When δ-elemental chromium is calculated with r2SCAN-L, the DOS near E$_F$ (about ±0.4 eV) is 0.820 states/eV per atom.